Calculated properties

crystal, system, method, remark, result
hexagonal close-packed ruthenium, "Pd substitutional complexed with a lattice vacancy, in the lowest form on its migration path", PBEsol, a rival form or path lies close; this method missed its lab check, "algebraically smallest eigenvalue of Pij, the elastic dipole tensor (positive if the crystal expands) -7.2 eV; middle principal value of the elastic dipole tensor Pij (positive = expands the crystal) -6.5 eV; largest principal value of the elastic dipole tensor (positive for lattice expansion) -5.7 eV"
sapphire (alumina), "Ga on the Al site, in its lowest form at each charge", r²SCAN, not checked against measurements, "lowest principal elastic dipole moment at charge 0 (positive sign: defect expands the lattice) 4.0 eV; intermediate eigenvalue of the elastic dipole tensor in charge state 0 (positive for lattice expansion) 4.9 eV; elastic dipole tensor, max. principal value (q = 0, > 0 for expansion) 4.9 eV"